r2SCAN meta-GGA gives RuAl (CsCl prototype), Σ3 (112)[1-10] symmetric tilt grain boundary, Sn on Ru site (1 solute atom per 0.87 nm²) (remark: not checked against measurements; the host has moments that may be an artifact) an E_seg at the most stable segregation site, relative to a substitutional site in bulk RuAl (negative if bound) of -0.60 eV.

r2SCAN meta-GGA gives S_Al substitutional defect at the coincidence-site interface of RuAl(110) and TiN(111) with Ti termination of TiN (solute occupying the most open Al site, one per 1.64 nm², surface cells matched 13:21, rotated by 11.3°, TiN strained 1.7% and -1.2%) (remark: not checked against measurements; an idealized interface, with no sites tried inside the TiN) a segregation energy relative to a substitutional site in bulk RuAl (negative = favorable segregation) of -0.37 eV.